Computed values

r2SCAN with HSE06 band edges gives the V3Si/Si(110) metal-semiconductor junction, with Sb segregated at the interface (remark: this method failed its lab check) an electron barrier of 0.30 eV and a hole barrier of 0.82 eV.